Simulation summary

ordered Cu2Ga0.5Al0.5 in C2/m, monoclinic; r²SCAN; nearest neighbours (Cu–Cu): 2.54 Å; nearest neighbours (Cu–Al): 2.55 Å; nearest neighbours (Cu–Ga): 2.56 Å
nickel in P6_3/mmc, hexagonal; r²SCAN; nearest neighbours (Ni–Ni): 2.46 Å
Ir2RhScB2 in Cmmm, orthorhombic; r²SCAN; nearest neighbours (Rh–B): 2.15 Å; nearest neighbours (Ir–B): 2.16 Å; nearest neighbours (Sc–Sc): 2.91 Å
Zn3Pt2La in C2/m, monoclinic; r²SCAN; nearest neighbours (Pt–Zn): 2.52 Å; nearest neighbours (La–Pt): 3.10 Å
ErCoO3 in Pnma; r²SCAN+U; nearest neighbours (Co–O): 1.91 Å; nearest neighbours (Er–O): 2.19 Å
PaYLiSe4 in Imma, orthorhombic; r²SCAN+rVV10; nearest neighbours (Li–Se): 2.62 Å; nearest neighbours (Pa–Se): 2.85 Å; nearest neighbours (Y–Se): 2.85 Å
Rh14NiMn in P4/mmm, tetragonal; r²SCAN; nearest neighbours (Ni–Rh): 2.66 Å; nearest neighbours (Rh–Rh): 2.67 Å; nearest neighbours (Mn–Rh): 2.68 Å
Mn3Cu2O8 in C2/m, monoclinic; r²SCAN+U; nearest neighbours (Mn–O): 1.84 Å; nearest neighbours (Cu–O): 1.98 Å
Bi3Sn3La2 in Pmmm, orthorhombic; r²SCAN+rVV10; nearest neighbours (Sn–Sn): 3.32 Å; nearest neighbours (La–Bi): 3.37 Å; nearest neighbours (Sn–Bi): 3.41 Å
HoTb2Tl3Te6 in C2/m, monoclinic; r²SCAN+rVV10; nearest neighbours (Ho–Te): 3.07 Å; nearest neighbours (Tb–Te): 3.09 Å; nearest neighbours (Tl–Te): 3.42 Å
Ga3Ti10Sb3 in P-62m, hexagonal; r²SCAN; nearest neighbours (Ti–Ti): 2.55 Å; nearest neighbours (Ti–Ga): 2.65 Å; nearest neighbours (Ti–Sb): 2.71 Å
C18H12MnNO7 in P-1, triclinic; r²SCAN+rVV10; nearest neighbours (H–C): 1.08 Å; nearest neighbours (C–O): 1.14 Å; nearest neighbours (N–C): 1.34 Å; nearest neighbours (C–C): 1.38 Å; nearest neighbours (Mn–C): 1.79 Å